Simulation summary

According to r²SCAN, InAu<sub>2</sub> (I4/mmm, #139) has a bulk modulus of 100 GPa.

According to GGA-PBEsol, Hf<sub>3</sub>Ba<sub>2</sub>S<sub>8</sub> (C2/m, #12) has a bulk modulus of 53 GPa.

According to PET-OMat-S (machine-learned potential), SnRuLu (P4/nmm, #129) has a bulk modulus of 81 GPa.

According to GGA-PBEsol, ordered Sc<sub>0.25</sub>Ga<sub>0.25</sub>Al<sub>0.5</sub>N (P-42m, #111) has a bulk modulus of 180 GPa.

At the HISS level, ordered Y<sub>3</sub>Al<sub>0.5</sub>Ga<sub>0.5</sub>N (Fm-3m, #225) shows a bulk modulus of 98 GPa.

At the PET-MAD-S 1.6 (machine-learned potential) level, ordered AuIn<sub>0.5</sub>Ga<sub>0.5</sub>O<sub>2</sub> (P-6m2, #187) shows a bulk modulus of 149 GPa.

At the GGA-PBEsol level, MgLuNO (P4/mmm, #123) shows a bulk modulus of 167 GPa.

According to GGA-PBEsol, Sn<sub>4</sub>AsI<sub>3</sub>Br<sub>2</sub> (C2/m, #12) has a bulk modulus of 18 GPa.

At the rVV10 level, Nb<sub>2</sub>TaS<sub>2</sub>Se<sub>4</sub> (P3m1, #156) shows a bulk modulus of 44 GPa.

According to GGA-PBEsol, CdPb<sub>2</sub>Se<sub>2</sub>Te (P3m1, #156) has a bulk modulus of 55 GPa.

At the PET-MAD-S 1.6+D3(BJ) (machine-learned potential) level, K2RbSc3Se6 (Cm) shows a bulk modulus of 43 GPa.

According to PET-OMat-S (machine-learned potential), HgSrSi (P6<sub>3</sub>/mmc, #194) has a bulk modulus of 41 GPa.

According to GGA-PBEsol, Zn<sub>2</sub>CaPI<sub>3</sub> (Pm, #6) has a bulk modulus of 12 GPa.

At the GGA-PBEsol level, PtCo<sub>4</sub>Ti (F-43m, #216) shows a bulk modulus of 229 GPa.

At the GGA-PBEsol level, Ga<sub>6</sub>CdZn<sub>2</sub>W<sub>3</sub> (Fmmm, #69) shows a bulk modulus of 160 GPa.

At the MACE-MPA-0+D3(BJ) (machine-learned potential) level, ScCd<sub>2</sub>NaSe<sub>3</sub>S (Cm, #8) shows a bulk modulus of 39 GPa.

According to PET-OMAD-S (machine-learned potential), Pt<sub>3</sub>AlLa<sub>4</sub>Ge<sub>4</sub> (C2, #5) has a bulk modulus of 93 GPa.

At the GGA-PBEsol level, Ru<sub>2</sub>Nb (I4/mmm, #139) shows a bulk modulus of 266 GPa.

At the MACE-MPA-0 (machine-learned potential) level, CuNbB (P-62m, #189) shows a bulk modulus of 214 GPa.

According to HSE, Mg3SnS4 (P4/mmm) has a bulk modulus of 69 GPa.

According to HSE, AgPdYCa (F-43m, #216) has a bulk modulus of 61 GPa.

At the PET-OMAD-S (machine-learned potential) level, Mg2PbSiPAs3 (P1) shows a bulk modulus of 53 GPa.

At the PET-OMat-S (machine-learned potential) level, HfZr3Cu2 (P4mm) shows a bulk modulus of 104 GPa.

At the GGA-PBEsol level, AlInMgS<sub>4</sub> (I-4, #82) shows a bulk modulus of 35 GPa.